Computed values

Ag7BiMg2Sn2 (Cmmm, #65) / DFT-r2SCAN / L*: 84 / color coordinate a*: 1 / CIELAB b*: 2 / C* (CIELAB color): 2
NbNi2Se2Te (P2_1/m, #11) / r2SCAN+rVV10 / L*: 71 / color coordinate a*: 1 / CIELAB b*: -3 / C* (CIELAB color): 3
Ca3Co2Ge7 (Cmmm, #65) / DFT-r2SCAN / L*: 75 / color coordinate a*: 3 / CIELAB b*: -3 / C* (CIELAB color): 4
AgBaS4Sn2 (Cmcm, #63) / r2SCAN+rVV10 / L*: 64 / color coordinate a*: 0.00 / CIELAB b*: -5 / C* (CIELAB color): 5
CuIrLa2 (P4/mmm, #123) / DFT-r2SCAN / L*: 79 / color coordinate a*: -5 / CIELAB b*: 2 / C* (CIELAB color): 6
AsBi2Te3Y6 (C2/m, #12) / r2SCAN+rVV10 / L*: 62 / color coordinate a*: -3 / CIELAB b*: -4 / C* (CIELAB color): 5
Ag6LaMg6 (Immm, #71) / DFT-r2SCAN / L*: 88 / color coordinate a*: 2 / CIELAB b*: 6 / C* (CIELAB color): 6
CHfInSc2 (P4/mmm, #123) / DFT-r2SCAN / L*: 75 / color coordinate a*: 2 / CIELAB b*: -7 / C* (CIELAB color): 7
GaIr2RhSc4 (R-3m, #166) / DFT-r2SCAN / L*: 70 / color coordinate a*: 5 / CIELAB b*: 10 / C* (CIELAB color): 11
AuIrMgZn (Pmmm, #47) / DFT-r2SCAN / L*: 79 / color coordinate a*: -1 / CIELAB b*: 7 / C* (CIELAB color): 7
AuGa2SnSr (Imm2, #44) / DFT-r2SCAN / L*: 79 / color coordinate a*: 4 / CIELAB b*: 0.00 / C* (CIELAB color): 4
BNi2Zn (C2/m, #12) / DFT-r2SCAN / L*: 75 / color coordinate a*: 0.00 / CIELAB b*: 2 / C* (CIELAB color): 2
NiY2 (Pnma, #62) / DFT-r2SCAN / L*: 76 / color coordinate a*: -2 / CIELAB b*: 6 / C* (CIELAB color): 6
AuGe4Ir3La2 (P-4m2, #115) / DFT-r2SCAN / L*: 72 / color coordinate a*: 5 / CIELAB b*: 4 / C* (CIELAB color): 6
BaLaNi2 (Amm2, #38) / DFT-r2SCAN / L*: 77 / color coordinate a*: 0.00 / CIELAB b*: -1 / C* (CIELAB color): 1
Mo2Pt3Rh3 (Pm, #6) / DFT-r2SCAN / L*: 85 / color coordinate a*: 0.00 / CIELAB b*: -4 / C* (CIELAB color): 4
Pd3RhSi4 (Pm, #6) / DFT-r2SCAN / L*: 73 / color coordinate a*: 1 / CIELAB b*: -2 / C* (CIELAB color): 2
C15 Ni2Sc / DFT-r2SCAN / L*: 83 / color coordinate a*: 3 / CIELAB b*: 5 / C* (CIELAB color): 6
BaPdIn2Ge (I4mm) / DFT-r2SCAN / L*: 80 / color coordinate a*: -4 / CIELAB b*: 1 / C* (CIELAB color): 4
Mn2NbZr (P4/mmm, #123) / DFT-r2SCAN / L*: 76 / color coordinate a*: 1 / CIELAB b*: 4 / C* (CIELAB color): 4
AlB2W2 (P4/mbm, #127) / DFT-r2SCAN / L*: 72 / color coordinate a*: 3 / CIELAB b*: -2 / C* (CIELAB color): 4
PtRh4SnZn2 (P4/mmm, #123) / DFT-r2SCAN / L*: 82 / color coordinate a*: 0.00 / CIELAB b*: 3 / C* (CIELAB color): 3
AuIn2Te (Pmn2_1, #31) / r2SCAN+rVV10 / L*: 81 / color coordinate a*: -3 / CIELAB b*: 1 / C* (CIELAB color): 3
AgGe4La2Rh3 (P-4m2, #115) / DFT-r2SCAN / L*: 73 / color coordinate a*: 5 / CIELAB b*: 4 / C* (CIELAB color): 6